Simulation summary

HfTaIn4 in P4/mmm, -2% biaxial strain in the (001) plane; r2SCAN; min. optical phonon freq. at Γ (imag. as negative) 63.69 cm^-1
Zn5SeS3Te in Cm; PBEsol; B0 68 GPa